DFT results

At the r²SCAN+rVV10 level, a shorted capacitor of tetragonal (P4mm) PbZr0.5Ti0.5O3 (001) between Rh-ended RhAl(001) electrodes (17 cation planes thick, ending in PbO, ordered alloy, CsCl-type RhAl strained to fit the film, abrupt single-domain model, at the interface that the polarization points away from) (remark: not checked against measurements; the electrode is strained by up to 5.2%) shows a film–electrode spacing, measured from the outermost cations to the first electrode plane of 2.57 Å, an interface-plane rumpling on the electrode side of 0.15 Å, a net charge of the nearer electrode half by Bader partitioning, normalised to interface area of 1.79 e/nm², an average atoms-in-molecules (AIM) charge q(O) of the film's outermost oxygen of -1.11 e and a maximum height of the film's O atoms above its outermost cation plane of 0.59 Å.
At the r²SCAN+rVV10 level, a shorted metal/AlN/metal structure ((0001)-oriented wurtzite film, Ru(0001) electrodes) (8 cation planes thick, hcp Ru strained to fit the film, abrupt single-domain model, with 2/3 N added for each outermost cation at its top interface, polarized toward the top interface, at the interface that the polarization points toward) (remark: not checked against measurements) shows a film–electrode spacing, measured from the outermost cations to the first electrode plane of 2.94 Å, an interface-plane rumpling on the electrode side of 0.16 Å, a net charge of the nearer electrode half by Bader partitioning, normalised to interface area of 3.48 e/nm², an average atoms-in-molecules (AIM) charge q(N) of the film's outermost nitrogen of -1.92 e and a maximum height of the film's N atoms above its outermost cation plane of 1.76 Å.
According to r²SCAN+rVV10, a short-circuited metal-insulator-metal stack of Ir(110), tetragonal P42/nmc ZrO2(100) and Ir(110) (8 cation planes thick, clamped to the polar phase's lattice, pseudocubic indices, fourfold axis in the plane along the polar phase's long axis, fcc Ir strained to fit the film, abrupt single-domain model, at the wider of its two interfaces) (remark: not checked against measurements; the film reconstructed here) has a film–electrode spacing, measured from the outermost cations to the first electrode plane of 2.73 Å, an interface-plane rumpling on the electrode side of 0.27 Å, a net charge of the nearer electrode half by Bader partitioning, normalised to interface area of 0.07 e/nm², an average atoms-in-molecules (AIM) charge q(O) of the film's outermost oxygen of -1.18 e and a maximum height of the film's O atoms above its outermost cation plane of 1.00 Å.
At the r²SCAN+rVV10 level, a zero-bias MIM junction of FE HfO2(001) (Pca2_1) with Mo(110) on both sides (8 cation planes thick, bcc Mo strained to fit the film, abrupt single-domain model, polarization counted from cubic fluorite, with 1 O removed for each outermost cation at its top interface, polarized away from the top interface, at the interface that the polarization points away from) (remark: not checked against measurements) shows a film–electrode spacing, measured from the outermost cations to the first electrode plane of 2.58 Å, an interface-plane rumpling on the electrode side of 0.17 Å and a net charge of the nearer electrode half by Bader partitioning, normalised to interface area of -3.48 e/nm².
According to r²SCAN+rVV10, a HfN/Hf0.5Zr0.5O2/HfN capacitor (polar Pca2_1 (001) film, (110) electrodes, short-circuited) (8 cation planes thick, ordered alloy, rock-salt HfN strained to fit the film, abrupt single-domain model, polarization counted from cubic fluorite, at the interface that the polarization points away from) (remark: not checked against measurements; the electrode is strained by up to 5.1%; the film reconstructed here) has a film–electrode spacing, measured from the outermost cations to the first electrode plane of 2.89 Å, an interface-plane rumpling on the electrode side of 0.35 Å, a net charge of the nearer electrode half by Bader partitioning, normalised to interface area of 3.29 e/nm², an average atoms-in-molecules (AIM) charge q(O) of the film's outermost oxygen of -1.37 e and a maximum height of the film's O atoms above its outermost cation plane of 1.41 Å.
At the r²SCAN+rVV10 level, a shorted capacitor of tetragonal (P42/nmc) ZrO2 (100) between O-ended RuO2(100) electrodes (8 cation planes thick, clamped to the polar phase's lattice, pseudocubic indices, fourfold axis in the plane along the polar phase's long axis, rutile RuO2 strained to fit the film, single domain, at the narrower of its two interfaces) (remark: not checked against measurements; an electrode reconstructed; an interface reacted; the film reconstructed here) shows a film–electrode spacing, measured from the outermost cations to the first electrode plane of 1.54 Å, an interface-plane rumpling on the electrode side of 0.54 Å, a net charge of the nearer electrode half by Bader partitioning, normalised to interface area of -1.53 e/nm², an average atoms-in-molecules (AIM) charge q(O) of the film's outermost oxygen of -1.10 e and a maximum height of the film's O atoms above its outermost cation plane of 1.72 Å.
At the r²SCAN+rVV10 level, a wurtzite-phase Al0.67Sc0.33N(0001) layer between two platinum (111) contacts held at the same potential (8 cation planes thick, ordered alloy with zigzag chains of the rarer cation, fcc Pt strained to fit the film, abrupt single-domain model, with Ti in place of the metal of the electrode's first plane at its top interface, polarized toward the top interface, at the interface that the polarization points away from) (remark: not checked against measurements; an electrode reconstructed) shows a film–electrode spacing, measured from the outermost cations to the first electrode plane of 2.55 Å, an interface-plane rumpling on the electrode side of 0.41 Å, a net charge of the nearer electrode half by Bader partitioning, normalised to interface area of 0.00 e/nm², an average atoms-in-molecules (AIM) charge q(N) of the film's outermost nitrogen of -1.84 e and a maximum height of the film's N atoms above its outermost cation plane of 0.48 Å.
According to r²SCAN+rVV10, a T-phase (P4mm) PbZr0.5Ti0.5O3 (001) layer between two grounded V (001) contacts (16 cation planes thick, ending in (Zr,Ti)O2 below and PbO above, ordered alloy, bcc V strained to fit the film, single domain, polarized toward the top interface, at the interface that the polarization points toward) (remark: not checked against measurements; the electrode is strained by up to 5.3%) has a film–electrode spacing, measured from the outermost cations to the first electrode plane of 2.39 Å, an interface-plane rumpling on the electrode side of 0.71 Å, a net charge of the nearer electrode half by Bader partitioning, normalised to interface area of 2.11 e/nm², an average atoms-in-molecules (AIM) charge q(O) of the film's outermost oxygen of -1.23 e and a maximum height of the film's O atoms above its outermost cation plane of -0.04 Å.